Computed values

[r²SCAN] BaCoSe2O8 (R-3, rhombohedral): length of lattice vector a = 5.035 Å, c lattice constant = 22.46 Å
[r²SCAN] YPtAu2 (I-4m2, tetragonal), neutral vacant Au site (Va_Au) (site 2 of 2), supercell size: 36 atoms: average DOS within approximately ±0.4 eV of the Fermi level = 0.339 states/eV per atom
[rev-vdW-DF2] Rh2Sn (Pnma, orthorhombic): average DOS within approximately ±0.4 eV of the Fermi level = 0.741 states/eV per atom
[MS-B86bl] Y6PdIn2 (P-62m, hexagonal), neutral B interstitial defect (B_i), supercell size: 27 atoms: average DOS within approximately ±0.4 eV of the Fermi level = 1.183 states/eV per atom
[r2SCAN+D3(BJ)] Hf3Zr2SSe9 (P3m1, trigonal), neutral Zr-on-Hf antisite defect (Zr_Hf) (site 1 of 3), supercell size: 45 atoms: calculated largest spacing between adjacent energy levels near the Fermi level = 0.659 eV, calculated energy gap between occupied and unoccupied states = 0.659 eV
[r²SCAN] Pt5Ni4 (001) (C2/m, monoclinic), t_film = 7.6 Å: magnetic moment = 0.60 Bohr magnetons per atom
[DFT-LDA] NaHgPS4 (I-4, tetragonal): harmonic mean of the directional hole effective masses = 1.352 m_0
[HSE03] BaCaMnTe3 (Cmcm, orthorhombic), neutral Ca-on-Ba antisite defect (Ca_Ba), supercell size: 36 atoms (remark: not the ground state): calculated largest spacing between adjacent energy levels near the Fermi level = 1.813 eV, calculated energy gap between occupied and unoccupied states = 1.813 eV, total magnetic moment per cell = 30 μ_B, maximum site-projected spin moment = 4.572 μ_B
[MS-B86bl] fluorite-type purple plague, Mg atom occupying an Al lattice site (Mg_Al), x_Mg = 3.12% (remark: doubtful): average DOS within approximately ±0.4 eV of the Fermi level = 0.337 states/eV per atom
[PBEsol+DMFT] Hf3ZrNb2V2N8 (P1, triclinic): largest long-lived d-shell local moment in the paramagnetic state = 0.466 μ_B, largest instantaneous d-shell magnetic moment = 1.777 μ_B, ratio of the quasiparticle effective mass to the band mass = 1.462
[DFT-LDA] TiV2C2, (11-20) thin film, approximately 7 Å thick, indexed in the unit cell of the ordered structure: vacuum work function = 3.90 eV
[OFR2] Ta4Mo3 (R-3m, rhombohedral), Hf atom occupying a Ta lattice site (Hf_Ta) (site 1 of 2), 1 in every 16 substituted (remark: doubtful: it includes the strain energy of another functional's geometry): ΔE_sub = 0.50 eV
[HSE] Cd2Zn4SeTe5 (P1): calculated largest spacing between adjacent energy levels near the Fermi level = 1.431 eV, calculated energy gap between occupied and unoccupied states = 1.431 eV
[HSE] La3Pt2NiSn3 (10-10) (P-62m, hexagonal), t_film = 13.1 Å (remark: doubtful: it includes the strain energy of another functional's geometry): surface energy per unit area = 1.15 J m-2
[r²SCAN] indium bismuthide (11-20) (P-6m2, hexagonal), t_film = 8.6 Å (remark: doubtful): average DOS within approximately ±0.2 eV of the Fermi level = 0.486 states/eV per atom
[DFT-LDA] CoNbGe2 (100) (P4/nmm, tetragonal), t_film = 7.4 Å: vacuum work function = 4.72 eV